{"compound": "tetragonal Ti2Ag", "space_group": "No. 139", "system": "dilute-limit Ta incorporation", "method": "r2SCAN", "remark": "it replaces Ti", "solution energy E_sol at solute saturation [eV]": 0.52, "volume change [Å³ per solute atom]": 0.9}
{"compound": "β-brass (CuZn)", "space_group": "Pm-3m", "system": "dilute Al solute", "method": "r2SCAN", "remark": "it replaces Zn", "solution energy E_sol at solute saturation [eV]": 0.14, "volume change [Å³ per solute atom]": 0.8}
{"compound": "hexagonal Pt2Sn3", "space_group": "No. 194", "system": "dilute-limit Mn incorporation", "method": "r2SCAN", "remark": "it replaces Sn", "solution energy E_sol at solute saturation [eV]": 0.17, "volume change [Å³ per solute atom]": -6.6, "μ_solute [μ_B]": 4.3}
{"compound": "Fe2AlB2", "space_group": "Cmmm", "system": "dilute S solute", "method": "r2SCAN", "remark": "it replaces Al", "solution energy E_sol at solute saturation [eV]": 4.81, "volume change [Å³ per solute atom]": 4.2}
{"compound": "Ti2In5", "space_group": "P4/mbm", "system": "dilute Fe solute", "method": "r2SCAN", "remark": "it replaces In", "solution energy E_sol at solute saturation [eV]": 0.59, "volume change [Å³ per solute atom]": -7.8, "μ_solute [μ_B]": 3.0}
{"compound": "anti-CdI2-type ditantalum carbide", "system": "dilute-limit Cr incorporation", "method": "r2SCAN", "remark": "it replaces Ta", "solution energy E_sol at solute saturation [eV]": 1.00, "volume change [Å³ per solute atom]": -3.6, "μ_solute [μ_B]": 1.9}
{"compound": "trigonal tantalum heminitride (Ta2N)", "space_group": "No. 162", "system": "dilute-limit Fe incorporation", "method": "r2SCAN", "remark": "it replaces Ta", "solution energy E_sol at solute saturation [eV]": 1.61, "volume change [Å³ per solute atom]": -2.7, "μ_solute [μ_B]": 3.0}
{"compound": "tetragonal Ta3B2", "space_group": "No. 127", "system": "dilute Y at the Ta position", "method": "r2SCAN", "solution energy E_sol at solute saturation [eV]": 2.74, "volume change [Å³ per solute atom]": 7.1}
{"compound": "orthorhombic HfMoN2", "space_group": "No. 62", "system": "dilute-limit Sc incorporation", "method": "r2SCAN", "remark": "it replaces Hf", "solution energy E_sol at solute saturation [eV]": -0.31, "volume change [Å³ per solute atom]": -0.7}
{"compound": "monoclinic Ti4Ge3Si", "space_group": "No. 11", "system": "dilute-limit Ba incorporation", "method": "r2SCAN", "remark": "it replaces Ti", "solution energy E_sol at solute saturation [eV]": 5.83, "volume change [Å³ per solute atom]": 28.2}
{"compound": "beta-MnNi", "system": "dilute-limit Y incorporation", "method": "r2SCAN", "remark": "it replaces Mn", "solution energy E_sol at solute saturation [eV]": 1.37, "volume change [Å³ per solute atom]": 12.8}
{"compound": "cubic niobium(III) nitride (NbN)", "space_group": "No. 225", "system": "dilute-limit Al incorporation", "method": "r2SCAN", "remark": "it replaces Nb", "solution energy E_sol at solute saturation [eV]": 0.30, "volume change [Å³ per solute atom]": -4.3}